Computed values

Sc in place of Al paired with a vacancy of N at the 180° domain wall on (10-10) in wurtzite AlN, the zigzag inversion boundary IDB*, charge +1, defect at (0.333, 0.667, 0) and (0.333, 0.667, 0.5) of the non-polar parent's cell, one defect per 93 Å² of wall | LDA on r2SCAN+rVV10 geometries (remark: not checked against measurements; uncorrected for its images' field, which can attract the wall) | binding energy between defect and domain wall, Eb > 0 for attraction 0.246 eV | defect energy offset between the two domains, magnitude 0.195 eV
wurtzite AlN with B replacing Al at the 180° domain wall on (21-30), kinked IDB*, kink spacing 2½ cells, migrating by kink motion, charge state 0, one defect per 82 Å² of wall | LDA on r2SCAN+rVV10 geometries (remark: not checked against measurements) | binding energy between defect and domain wall, Eb > 0 for attraction 0.197 eV | defect energy offset between the two domains, magnitude 0.001 eV